{"compound": "CdMn₄Se₄Te", "space_group": "No. 8", "method": "PBEsol", "remark": "not the ground state", "net magnetization [Bohr magnetons per atom]": 2.0}